First-principles data

Ru (20-21) GB with O_i (site 1) + C_i (site 3)
functional: PET-MAD (a learned potential)
segregation energy per point defect: -1.19 eV
GB energy: -0.767 J m-2
grain-boundary free volume: 0.556 angstrom

Cu Σ11(113) boundary containing a tight-site vacancy
functional: PET-MAD (a learned potential)
segregation energy per point defect: -1.18 eV
GB energy: 0.347 J m-2
grain-boundary free volume: 0.151 angstrom

(20-21) grain boundary in ruthenium with oxygen occupying interstitial position 2
functional: r2SCAN (relaxing)
segregation energy per point defect: -0.928 eV
grain-boundary free volume: 0.336 angstrom
specific resistance AR: 0.6115 fΩ m²

Σ = 5 (210) grain boundary in copper with a substitutional S solute occupying the roomy site
functional: PET-MAD (a learned potential)
segregation energy per point defect: -1.01 eV
grain-boundary free volume: 1.27 angstrom

Mo Σ3(110) twist GB with one substitutional S at the open site and another at the compressed site
functional: PET-MAD (a learned potential, grain ang: 16, relaxed ang: 11)
segregation energy per point defect: -1.33 eV
GB energy: -1.37 J m-2
grain-boundary free volume: 1.08 angstrom

Σ = 19 (116) copper grain boundary with C inserted into cavity 3 and a second C substituted for the host atom at the expanded site
functional: PET-MAD (a learned potential)
segregation energy per point defect: 0.246 eV
GB energy: 0.986 J m-2
grain-boundary free volume: 0.579 angstrom

Σ3(112) grain boundary in molybdenum with oxygen segregated to interstitial site 1, in a 2-fold cell
functional: PET-MAD (a learned potential, grain ang: 18, relaxed ang: 12)
segregation energy per point defect: -1.87 eV
GB energy: -0.636 J m-2
grain-boundary free volume: 0.267 angstrom

a Σ3(111) grain boundary in Cu with O in hole 2
functional: r2SCAN meta-GGA
segregation energy per point defect: -0.0749 eV
GB energy: -0.187 J m-2
grain-boundary free volume: 1.04 angstrom